Computed values

We ran HSE06 on Nb1 Ru3 Ti2 [#123] and found that its lowest optical phonon at the zone centre (negative if imaginary) is 112.4 cm⁻¹.
When Ge1 Hf1 N2 O1 [#107] is calculated with r²SCAN, the hole mass (harmonic mean over directions) is 0.628 m_e.
We ran HSE06 on calcium selenogallate [#66] and found that its theoretical band gap is 2.70 eV.
When double perovskite Ba2LuSbO6 is calculated with PBEsol, the volume is 14.5 Å³ per atom.
We ran r²SCAN on In5 Sn1 [#12] (remark: without LO-TO splitting) and found that its highest zone-center phonon is 113 cm⁻¹.
When InGaAs2O8 [P-1] is calculated with PBEsol, the theoretical band gap is 0.78 eV.
When Co1 Fe2 [#65] is calculated with HSE06, the magnetic moment is 2.54 μB per atom.
We ran HSE06 on ordered Al1.5Ga0.5S1.5Se1.5 [#146] (remark: doubtful) and found that its electron effective mass is 0.16 electron masses.
When Ru1 Sc2 Sn1 [#123] is calculated with HSE06, the theoretical band gap is 0.00 eV.
We ran PET-MAD-S 1.6 (machine-learned potential) on Ag2 Sr1 Zn2 [#139] and found that its shear modulus (Hill average) is 16.18 GPa, its Young's modulus (Hill average) is 44.00 GPa, its elastic constant C11 is 84.08 GPa, its elastic constant C12 is 24.27 GPa, its elastic constant C13 is 47.87 GPa and its elastic constant C33 is 62.27 GPa.
We ran BEEF-vdW on Cr3 Ta4 [#191] (ε_[0001] = +1.2%, uniaxial) and found that its volume is 15.7 Å³ per atom.
We ran r²SCAN on B2 N1 P1 [#115] (ε_[001] = -2%, uniaxial) and found that its volume is 8.6 Å³ per atom.
When potassium hexachloroplumbate [#164] is calculated with mBEEF, the electron effective mass is 0.61 electron masses.
When Cu2 In1 Mg1 [#123] is calculated with PBEsol, the density of states within about 0.2 eV of the Fermi level is 0.277 states/eV per atom, the mean Fermi velocity is 10.24 10⁵ m/s, the shear modulus (Hill average) is 33.55 GPa, the Young's modulus (Hill average) is 89.60 GPa, the elastic constant C11 is 163.1 GPa and the elastic constant C12 is 26.89 GPa.
When delta′-niobium nitride (under uniaxial strain of +1.5% in the [1-100] direction, other dimensions fixed) is calculated with HSE06, the lowest optical phonon at the zone centre (negative if imaginary) is 168.5 cm⁻¹.
We ran r²SCAN on ordered CoPSe0.25S0.75 [#146] and found that its lattice constant a is 7.724 Å, its lattice constant c is 9.412 Å, its density is 5.479 g/cm³, its mean distance to the nearest neighbour is 2.199 Å, its shortest distance from Co to its first shell of neighbours is 2.216 Å and its longest distance from Co to its first shell of neighbours is 2.329 Å.
When Cu1 Hf2 Nb2 [#139] is calculated with r²SCAN, the formation energy is -0.06 eV per atom.
We ran N12-SX on ZnCd2S3 [P-3m1] and found that its volume is 18.7 Å³ per atom.
When ordered Sn0.75Ge0.25Te [#6] is calculated with r²SCAN+rVV10 (remark: without LO-TO splitting), the highest zone-center phonon is 174 cm⁻¹.
When Ga1 Ir2 Mg1 [#225] is calculated with HSEsol, the density of states within about 0.2 eV of the Fermi level is 0.189 states/eV per atom and the mean Fermi velocity is 12.87 10⁵ m/s.
When C15 NbCr2 [#227] (ε_[001] = -1.6%, uniaxial) is calculated with HSE06, the lowest optical phonon at the zone centre (negative if imaginary) is 197.7 cm⁻¹.
When ordered AgAlSeTe0.5S0.5 [#1] (at 4 GPa) is calculated with PBEsol (remark: without LO-TO splitting), the highest zone-center phonon is 437 cm⁻¹.
When SrInClBr2 [P21/m] (-1.2% biaxial strain in the (001) plane) is calculated with r²SCAN, the longest distance from Sr to its first shell of neighbours is 3.128 Å and the strain normal to the (001) plane is 1.272 %.
We ran PBEsol+D3 on Ca1 K1 O4 Rb1 Sn1 [#10] (biaxial ε∥ = +3%, (001) plane) and found that its energy relative to the unstrained cell is 16.06 meV/atom and its mean in-plane stress, positive in tension is 5.457 GPa.